formula, symmetry, system, functional, remark, result, observed
CdAl4P4Se, "R3m, #160", -, PET-OMat-S (machine-learned potential), -, lowest Γ-point phonon frequency excluding acoustic modes (imaginary reported as negative) 19.01 cm-1, -
La2ErAg, "I4/mmm, #139", -, DFT-PBEsol, -, average DOS within approximately ±0.2 eV of the Fermi level 2.635 states/eV per atom; spin polarization ratio near the Fermi energy -53.62 %; maximum site-projected spin moment 2.465 Bohr magnetons, -
In5AlP3Sb3, Amm2, -, DFT-HSE06, -, mean atomic volume 24.0 A^3/atom, -
CO2, "R-3c, #167", external pressure of 1 GPa, PBEsol+D4, doubtful, harmonic mean of the directional hole effective masses 4.332 m₀, -
Sn3CdS4, "Pm-3m, #221", -, PET-OMat-S (machine-learned potential), -, enthalpy of formation -0.42 eV per atom, -
FePt2Co6, "C2/m, #12", -, DFT-PBEsol, -, net magnetization 1.48 μ_B/atom, -
ZnSb2O6, "C2/m, #12", -, DFT-r2SCAN, -, "ρ 6.136 g/cm3; mean nearest-neighbour distance 1.934 angstrom; lattice parameter along the a axis 9.911 angstrom; b 3.826 angstrom; unit-cell parameter c 6.504 angstrom; ∠(a, c) of the conventional cell 117.3 deg", "ZnSb2O6 (ordoñezite, P42/mnm): density 6.635 g/cm³"
Sb2Se2Te, "R-3m, #166", "uniaxially strained by +2% along [0001], zero transverse strain", vdW-DF-cx, -, calculated bandgap 0.58 eV, -